PBEsol predicts that Pd$_2$PtSn [#123] (-3% biaxial strain in the (001) plane) has an average band velocity magnitude at E$_F$ of 2.575 10⁵ m/s, an E$_{strain}$ of 25.91 meV/atom and an average in-plane stress (tensile positive) of -9.166 GPa.

r2SCAN predicts that W$_2$IrRh [#65] (remark: doubtful) has an average band velocity magnitude at E$_F$ of 7.046 10⁵ m/s.

HSE06 predicts that L12 TiPd$_3$ has an average band velocity magnitude at E$_F$ of 3.142 10⁵ m/s.

LDA predicts that CaSrGaSi [#38] (remark: doubtful) has an average band velocity magnitude at E$_F$ of 3.510 10⁵ m/s.